Calculated properties

[DFT (LDA)] Ga2Al2PAs3 (P-4m2), +1% biaxial strain in the (001) plane, other dimensions held: electron effective mass = 0.08 electron masses
[DFT-PBEsol] sodium orthostannate (P1̄, #2): electron effective mass = 0.38 electron masses
[DFT-PBE] Al₅InWO₁₂ (P1, #1), +0.5% (001) biaxial strain: electron effective mass = 3.01 electron masses
[MS2] In₆Se₅S, 2D sheet, strained +2% along both in-plane axes: electron effective mass = 0.20 electron masses
[DFT-r2SCAN] LiAgAu₂I₈ (P1̄, #2) (remark: doubtful: the gap is so narrow that the bands may be inverted): electron effective mass = 0.78 electron masses
[GFN1-xTB (tight binding)] ordered Si₀.₅Ge₀.₅ (C2/m, #12), +1.5% (100) biaxial strain (remark: doubtful: the gap is so narrow that the bands may be inverted): electron effective mass = 0.32 electron masses
[DFT-r2SCAN] Ga4I7 (R-3m), on the lattice of Ga4Br7: electron effective mass = 0.26 electron masses
[DFT-PBEsol] GaSc₄InN₆ (C2/m, #12): electron effective mass = 0.41 electron masses
[mBJ] Sr₂BiTaO₆ (Pmm2, #25), fixed Ba₂BiTaO₆ cell: electron effective mass = 2.00 electron masses
[optB86b-vdW] ZrSiC₂ (Cm, #8), 1.5 GPa (remark: doubtful): electron effective mass = 1.80 electron masses
[LDA+U] Li₂PbTiO₄ (I4̄m2, #119) (remark: doubtful): electron effective mass = 0.89 electron masses
[DFT-PBE] TaSbO₅ (Cmcm, #63): electron effective mass = 0.43 electron masses